DFT results

When one impact of a neutral 25 eV C atom on β-Si3N4(0001), bare and reconstructed (normally incident, aimed 1.78 Å from N at depth 0.8 Å and 0.46 Å from Si at depth 1.9 Å, substrate temperature 0 K, depths relative to the highest substrate atom, negative above it) is calculated with r²SCAN molecular dynamics (remark: one trajectory, not a mean), the distance from the projectile to its nearest atom (at 0.4 fs) is 3.10 Å, the distance from the projectile to its nearest atom (at 3.6 fs) is 2.60 Å, the distance from the projectile to its nearest atom (at 6.7 fs) is 2.18 Å, the distance from the projectile to its nearest atom (at 9.8 fs) is 1.79 Å, the distance from the projectile to its nearest atom (at 13.4 fs) is 1.20 Å and the distance from the projectile to its nearest atom (at 14.5 fs) is 1.18 Å.
We ran r²SCAN+rVV10 on the reaction In-O + H2S → In-SH + H-O of one molecule with one In-O bond in amorphous In2O3 network (for one 2.12 Å In–O bond chosen for its low-energy transition state, attacked In coordinated by 6 O, leaving O by 3 In, In–O–In angles 93° and 102° to that bond) (remark: a learned potential made the glass; other bonds change too; the molecule falls apart with no barrier) and found that its zero-point correction to the reaction energy (from the free gas and the empty glass) is 0.20 eV.
We ran ωB97M-V//ωB97X-D3(BJ) on gaseous Cr(CO)4(PH3)⁺ (cation of: tetracarbonyl(phosphine)chromium) (remark: a ground state's spin is unsure) and found that its ground-state spin multiplicity is 4.
We ran RPBE//rev-vdW-DF2 on H loss from adsorbed C2H2 to give CHC* and H* on Al/Rh-terminated RhAl(110) with 15.8 atoms/nm² of predeposited Al (cell cross-section 1.01 nm^2) (remark: not checked against measurements; the surface itself rearranges; an adsorbed state may be short-lived) and found that its reaction energy (each species adsorbed separately) is 0.68 eV.
When the band of the Hf-O stretch of O bonded to Hf and Si (mixed with the antisymmetric Hf-O stretch of O bonded to three Hf and Si; one mode per cell) at the reacting site after the step O-H* + SiCl4 → O-SiCl3* + HCl on hydroxylated (-111) surface of monoclinic HfO2 with 2.3 terminal OH/nm² and 2.3 bridging OH/nm² (supercell cross-section 1.3 nm²) is calculated with DFT-PBEsol (remark: not checked against measurements; the product may have lower forms), the infrared intensity (per cell, field normal to the surface) is 13 km/mol.
We ran PBE0-D3(BJ)/SMD//B3LYP-D4 on aqueous cleavage of the Hf-O bond in Hf(OH)3-OTi(OH)3 (cluster model of doped or mixed HfO2) by H2O2 with its O-O bond intact (3 extra explicit H2O, [etchant] = 1 M, incoming ligand coordinates to the metal first) (remark: this method missed its lab check; includes the metal's uptake of water; the metal may hold too few waters; forms with a further bridge, which can be much lower, were left out) and found that its Gibbs energy of the first transition state relative to the separated reactants (Hf-O forms, 25 °C) is -10.4 kJ/mol, its Gibbs energy of the first intermediate relative to the separated reactants (with the bond whole and a new group other than water on the metal, 25 °C) is -31.3 kJ/mol, its Gibbs energy of the second transition state relative to the separated reactants (H transfer, 25 °C) is -25.1 kJ/mol, its Gibbs energy of the second intermediate relative to the separated reactants (with the bond whole and a new group other than water on the metal, 25 °C) is -41.3 kJ/mol and its Gibbs energy of the third transition state relative to the separated reactants (2 H transfers, 25 °C) is -8.7 kJ/mol.
When the reaction 1/2 Br2(g) → Br(surface) on initially unpassivated rhodium (100) surface with bromine adsorbed to an areal density of 10.5 atoms/nm² (1.15 nm^2 surface supercell) is calculated with rev-vdW-DF2//r²SCAN+rVV10 (remark: r2SCAN+rVV10 missed its lab check; a rebuilt layer, which a real surface needn't reach; r2SCAN+rVV10's magnetism here may be an artefact), the mean reaction energy (from zero up to this coverage) is -1.55 eV and the mean reaction energy (from 7.0 per nm² up to this coverage) is -0.51 eV.
We ran transition-state theory on ωB97M-V//r²SCAN+rVV10 on the reaction Si3H8(g) + H* → SiH3* + Si2H6(g) (exchange with a surface group; the two bonds swap partners) at a surface Sn atom next to Ge on Ge(001)-(2×1)-H surface (periodic surface cell, 2.56 nm²) (remark: not checked against measurements) and found that its log10 of the rate of crossing the barrier in s⁻¹ (from the gas at 1 Torr, per free site, 300 °C) is -13.0, its log10 of the rate of crossing the barrier in s⁻¹ (from the gas at 1 Torr, per free site, 400 °C) is -10.9, its log10 of the rate of crossing the barrier in s⁻¹ (from the gas at 1 Torr, per free site, 500 °C) is -9.3, its log10 of the rate constant of crossing the barrier in s⁻¹ (from the adsorbed state, 300 °C) is -5.7, its log10 of the rate constant of crossing the barrier in s⁻¹ (from the adsorbed state, 400 °C) is -3.0 and its log10 of the rate constant of crossing the barrier in s⁻¹ (from the adsorbed state, 500 °C) is -0.9.
When wurtzite GaN with 8.33% Fe on the cation sublattice (stress-free, Ga44Fe4N48 SQS supercell, one configuration) is calculated with r²SCAN+rVV10, the mean internal parameter u is 0.3768.
When a single Ta adatom at a close-packed step of fcc Co(100) is calculated with transition-state theory on r²SCAN+rVV10 with RPBE's prefactor (remark: this method missed its lab check on barriers; the adatom is metastable, as it's lower once it enters or rearranges the surface), the rate per path of hopping along the step's foot (25 °C) is 8.9e+06 s⁻¹, the rate per path of hopping along the step's foot (100 °C) is 1e+08 s⁻¹, the rate per path of hopping along the step's foot (250 °C) is 1.7e+09 s⁻¹ and the rate per path of hopping along the step's foot (400 °C) is 7.9e+09 s⁻¹.
We ran DFT (r2SCAN) on a copper substitutional on indium in indium monophosphide (spin-polarized, total moment 2 μB at charge state 0 and 1 μB at charge state -1) and found that its mass-weighted displacement ΔQ between the charge states (0/-1) is 1.58 amu^½ Å and its largest displacement of an atom between the charge states (0/-1) is 0.06 Å.
We ran PBE0-D3(BJ) on r²SCAN+rVV10 geometries on the reaction B-O + HBr → B-Br + H-O of one molecule with one B-O bond in borophosphosilicate glass with a 3:2:14 molar ratio of boron to phosphorus to silicon (model composition Si28B6P4O75) (attack on B with 3 O ligands, at one bond of length 1.38 Å selected for a low TS, leaving O attached to 1 B and 1 Si at 127° relative to the bond) (remark: barely checked against measurements; the glass is a bond-switching model; probably about 0.2 eV too low, to judge by coupled cluster on molecules) and found that its transition-state energy (relative to the free gas and the empty glass) is 0.73 eV and its activation barrier (from the molecule's lowest state beside the bond) is 1.25 eV.
When the selenium–gold complex (Se(Si)–Au(Si)) in elemental silicon (charge +1, spin 1, about C3v symmetry, nucleus: Si with 4 Si at 2.35 to 2.36 Å, 7.71 Å from the atom with the most spin, mean of 6 alike) is calculated with r²SCAN on HSE06 geometries (remark: the ground state is unsure; the isotropic part lacks core polarization), the isotropic ²⁹Si hyperfine coupling a is -4.61 MHz and the axial ²⁹Si hyperfine coupling b (A∥ = a + 2b) is -1.13 MHz.
When the ligand transfer F* + SiCl3(CH3) → Cl* + SiFCl2(CH3), which hands Cl to a top Al atom (originally bonded to 5 F) on fivefold-coordinated site on the α-AlF3 (01-12) surface (1.92 nm^2 surface supercell) is calculated with transition-state theory on HSE06-D3(BJ)//r²SCAN+rVV10 (remark: r2SCAN+rVV10 missed its lab check on barriers; the products lie above the transition state), the log10 of the rate of crossing the barrier in s⁻¹ (from the gas at 1 Torr, per free site, 250 °C) is 3.8, the log10 of the rate of crossing the barrier in s⁻¹ (from the gas at 1 Torr, per free site, 350 °C) is 3.2, the log10 of the rate constant of crossing the barrier in s⁻¹ (from the adsorbed state, 150 °C) is 8.0, the log10 of the rate constant of crossing the barrier in s⁻¹ (from the adsorbed state, 250 °C) is 8.7 and the log10 of the rate constant of crossing the barrier in s⁻¹ (from the adsorbed state, 350 °C) is 9.3.
We ran PBEsol ΔSCF on r²SCAN+rVV10 geometries on an S atom (bonded to 2 H, and to Cu of the surface) of intact adsorbed H2S on pristine Cu(100) (surface coverage 0.99 nm⁻²) (remark: not checked against measurements) and found that its core-level S 2p3/2 binding-energy shift (relative to S bonded to 2 H in gaseous H2S, after adding the adsorbate-free surface's work function) is -1.49 eV.
When the reaction Ir(CH2CHCHCH2)(Cp)* → Ir(Cp)* + CH2CHCHCH2* on Ir(111) precovered with 5.6 NH per nm² (cell cross-section 1.61 nm^2) is calculated with harmonic transition-state theory on r²SCAN+rVV10//rev-vdW-DF2 (remark: the same calculation in rev-vdW-DF2 missed its lab check on clean surfaces' barriers; the layer rearranges into a lower form than its reference; the layer has a lower arrangement that the search missed; counts from the reactant's rearranged layer; the top may be too high, as its layer is in a higher form than the reactant's; the search may have missed a lower arrangement of the layer; DFT didn't follow the whole path; may be too fast, as any rise to the separated fragments isn't counted), the log10 of the forward rate constant in s⁻¹ (200 °C) is -11.2, the log10 of the forward rate constant in s⁻¹ (300 °C) is -6.8 and the log10 of the forward rate constant in s⁻¹ (400 °C) is -3.8.
When Cd on Ga's site in zinc-blende GaP (F-43m) (charge -1, atom: Ga with 4 P at 2.32 to 2.37 Å, 3.9 Å from the defect) is calculated with HSE06 ΔSCF on r²SCAN geometries (remark: such values missed their lab check, which had only other elements; one k-point can split like atoms by about 0.3 eV), the core-level Ga 2p binding-energy shift (relative to the perfect crystal) is -0.34 eV.
We ran PBE0-D4//rev-vdW-DF2 on solid Pd(C11H5F6N2)(acac) (C11H5F6N2 has SMILES FC(F)(F)c1cc(C(F)(F)F)c(-c2ccccn2)[n-]1) (molecular solid crystallizing in P-1, primitive cell containing 2 formula units) (remark: the same calculation in rev-vdW-DF2 missed its lab check on differences between like compounds; melting and decomposition are ignored; this method overstates metal-organics' vapor pressures, on average over tenfold) and found that its log10 of the vapor pressure in Pa (25 °C) is -6.4, its log10 of the vapor pressure in Pa (150 °C) is 0.7, its log10 of the vapor pressure in Pa (200 °C) is 2.5, its log10 of the vapor pressure in Pa (250 °C) is 3.9 and its sublimation temperature at a vapor pressure of 1 Torr is 462 K.
When an O atom (neighbours In at 2.09 Å (which has 5 O), In at 2.09 Å (4 O), In at 2.20 Å (6 O), Zn at 2.21 Å (5 O); 2.74 Å from the defect) at an O vacancy with one H 2.3 Å away (charge 0; as H on metal; the missing O was bonded to 3 In and 1 Zn; the metals nearest to the vacant site are In at 1.9 Å, In at 2.0 Å, In at 2.7 Å, Zn at 2.7 Å and In at 3.4 Å) in amorphous indium gallium zinc oxide with an atomic ratio of In:Ga:Zn = 5:1:3 is calculated with LAK on r²SCAN geometries (remark: a learned potential made the glass; the structure isn't a minimum in HSE06; this form is never the stable one in HSE06), the net s spin on the atom (in its PAW sphere) is 0.004 electrons and the net p spin on the atom (in its PAW sphere) is 0.051 electrons.
When the recoil ejection of O from the surface of initially bare Al(100), then modified (added O: 0.8 per nm²) (kick along the outward normal to the O atom, which has 3 O-Al bonds to the surface and is outermost, 1.27 nm² cell at 0 K) is calculated with r²SCAN molecular dynamics (remark: not checked against measurements), the outward kinetic energy left to the O once it has escaped (estimated after a recoil of 9.129 eV) is 0.58 eV and the outward kinetic energy left to the O once it has escaped (estimated after a recoil of 10.72 eV) is 2.62 eV.
When the band of the O-H stretch of weakly hydrogen-bonded OH bonded to Si (one mode per cell) at the reacting site after the step O-HfI3* + H → O-HfI2* + HI (earlier: HfI4 binds at O-H and loses I as HI) on (101) surface of α-cristobalite SiO2 with 4.9 Q³ silanols/nm² (supercell cross-section 1.6 nm²) is calculated with r²SCAN+rVV10 (remark: such values missed their lab check in r2SCAN+rVV10; the product may have lower forms), the harmonic wavenumber is 3552 cm-1 and the harmonic wavenumber with D in place of H is 2588 cm-1.
When the reaction MoI4* + SiCl3* → MoI3* + SiCl3I* on Mo/Si-terminated tetragonal MoSi2(110) is calculated with RPBE//rev-vdW-DF2 (remark: this method puts whole depositions too far uphill), the reaction energy (each species adsorbed separately) is 0.65 eV.
We ran DFT (r2SCAN) on an O atom (bonded to 1 In, 2 Ga and 1 Zn; 3.54 Å from the defect) at interstitial H (charge -1; as H on metal; nearest metals Zn at 1.6 Å, Zn at 1.8 Å, Ga at 2.5 Å, Zn at 3.1 Å and In at 3.2 Å) in amorphous indium gallium zinc oxide with an atomic ratio of In:Ga:Zn = 1:3:6 (remark: not checked against measurements; a learned potential made the glass; usually not the lowest form at this charge; without the cell's charged background, about 0.2 eV higher per unit of positive charge; with the core hole its sign may differ) and found that its initial-state O 1s binding-energy shift (relative to its element's mean in the defect-free film) is 0.88 eV and its initial-state O 1s binding-energy shift (relative to the same atom without the defect) is -0.03 eV.
When an O atom (in C5H7O2; bonded to C, and to 2 La of the surface) of reacted acetylacetone (enol) (split into C5H7O2 (on La) and H (on O)) on hydroxylated h-La2O3(0001) with 10.0 OH nm⁻² (surface coverage 0.83 nm⁻²) is calculated with r²SCAN ΔSCF on r²SCAN+rVV10 geometries (remark: its lab check passed, but had no case like this; one of several forms of this termination; the surface is metastable, as it has a lower form; other products may be lower; a little less sure, as it converged slowly), the core-level O 1s binding energy (from the vacuum level of the adsorbate-free surface, calibrated to one measured line) is 535.33 eV.